When a complex of a Hf substitutional on Al and a Ti substitutional on Al (HfAl–TiAl) in wurtzite AlN (charge -1, spin 3/2, about C1 symmetry, nucleus: Al with 4 N at 1.82 to 1.91 Å, 3.12 Å from the atom with the most spin) is calculated with HSE (remark: the ground state is unsure; the isotropic part lacks core polarization), the ²⁷Al principal hyperfine constant A_ii (smallest in magnitude) is 11.1 MHz, the ²⁷Al principal hyperfine constant A_ii (middle in magnitude) is 11.6 MHz and the aluminum-27 A-tensor principal value with the largest magnitude is 13.5 MHz. We ran HSE on an ordinary As-As bond with 2 additional fluorine atoms close to the interface between an Al2O3 overlayer and As-terminated In0.5Ga0.5As(001) (at a depth of 1.2 Å in In0.5Ga0.5As, measured from interface 1 between its upper As-terminated (001) face and Al2O3) (remark: one site in one model; a metastable level; the passivant doesn't stay bonded at the defect; the defect moves or rebonds away from this site; includes a wider rearrangement of the stack; this method missed its lab check) and found that its (-1/-2) charge transition level above the VBM of In0.5Ga0.5As is 0.37 eV. When a C atom (bonded to 2 H, C and P) of intact adsorbed BuPO3H2 on hydroxylated (001) surface of anatase TiO2 with 4.7 terminal OH groups per nm² (θ = 0.78 nm⁻²) is calculated with PBEsol ΔSCF on r2SCAN+rVV10 geometries (remark: not checked against measurements; the real surface's full reconstruction is left out), the core-level C 1s binding-energy shift (relative to C bonded to 2 H, C and P in gaseous BuPO3H2) is -0.24 eV. When As-substituted 2H-MoS2 (P63/mmc, 1.56% of S replaced, N_As = 5.8×10²⁰ cm⁻³) (layered bulk crystal, periodically repeated neutral dopants, lattice parameters fixed at the undoped r2SCAN+rVV10 values) is calculated with r2SCAN on r2SCAN+rVV10 geometries (remark: the same calculation in HSE06 missed its lab check), the change in m_opt with SOC relative to without SOC (undoped host, RBA, matched hole density) is 0.0 %. When gaseous AsH2(tBu) (name: (tert-butyl)arsine) is calculated with binary-encounter-Bethe (BEB) theory on G0W0 levels//ωB97X-D3(BJ) (remark: not checked against measurements), the total electron impact ionisation cross-section at 70 eV is 16.8 Å², the total electron impact ionisation cross-section at 100 eV is 16.0 Å², the total electron impact ionisation cross-section at 200 eV is 12.3 Å², the total electron impact ionisation cross-section at 500 eV is 7.00 Å² and the total electron impact ionisation cross-section at 1000 eV is 4.20 Å². When a complex of a B substitutional on Ga and a vacant As site (BGa–VAs) in zincblende GaAs (total magnetic moment 0 μB for q = +1 and 1 μB for q = 0, metastable configuration at q = 0) is calculated with HSE, the trap level E_t − E_v (+1/0) is 1.01 eV and the trap depth E_c − E_t (+1/0) is 0.34 eV. When the band of the scissor of BH2 bonded to B and N (2 modes per cell) at the reacting site after the step N-H* + B2H6 → N-B2H5* + H2 on (0001) surface of β-Si3N4 bearing 6.0 NH2 and 6.0 NH per square nanometer (1.5 nm² supercell) is calculated with rev-vdW-DF2 (remark: such values missed their lab check in r2SCAN+rVV10; the product may have lower forms), the harmonic vibrational frequency (intensity-weighted average) is 1157 1/cm. We ran PBEsol on HSE06 geometries on a complex of a C substitutional on O and a Mg substitutional on Hf (CO–MgHf) in o-HfO2 in Pca21 (charge +1, spin 1/2, on the O site with 3 Hf at a mean 2.10 Å, about C1 symmetry, nucleus: Hf with 6 O at 2.10 to 2.26 Å and 1 C at 2.26 Å, 2.26 Å from the atom with the most spin) (remark: the electron may be partly the host's own) and found that its local spin population from Voronoi analysis is 0.072 electrons. When a substitutional Ta impurity (TaNb) in Nb in Im-3m is calculated with r²SCAN (remark: the same calculation in PBEsol missed its lab check), the relaxation volume is 0.0 Å³, the slope of the defect formation energy versus biaxial strain in the (110) plane (tensile positive) is 0 meV/% and the slope of defect formation energy vs. axial tensile strain, uniaxial stress in the [100] direction is 0 meV/%. We ran r2SCAN on r2SCAN+rVV10 geometries on a C atom (in C2F3O2; bonded to 3 F and C) of reacted CF3COOH (split into C2F3O2 (on Cu) and H (on O)) on clean (111)-oriented Cu2O surface (θ = 0.81 nm⁻²) (remark: another termination may be more stable; the surface is metastable, as it has a lower form; includes a rearrangement of the slab; other products may be lower) and found that its Bader effective charge of carbon in the ground state is 1.89 e. When N on O's site next to Sc on Zr's site in monoclinic ZrO2 in P21/c (charge +1, at a 3-fold site of O, C1 symmetry, local vibrational mode: the only one, mainly a stretch of O-N) is calculated with r²SCAN (remark: its lab check passed, but had no case like this), the vibrational frequency in the harmonic approximation is 983 1/cm, the ν̃_harm (¹⁴N → ¹⁵N at the defect's N) is 965 1/cm and the harmonic LVM frequency with one ¹⁶O located 1.39 Å from the defect N replaced by ¹⁸O is 959 1/cm. When an In atom (bonded to 5 O; 3.01 Å from the defect) at interstitial H (charge -1; as a hydroxyl; nearest metals Ga at 2.5 Å, Zn at 2.5 Å, In at 3.0 Å, In at 3.0 Å and Ga at 3.0 Å) in amorphous In-Ga-Zn oxide (In:Ga:Zn = 1:3:6) is calculated with LAK on r2SCAN geometries (remark: such values missed their lab check, which had only other elements; a learned potential made the glass; it may ionize in a larger cell; metals trap two of the electrons, and in HSE06 such forms are almost never as stable as charge +1), the QCC C_Q for In-115 is -211 MHz.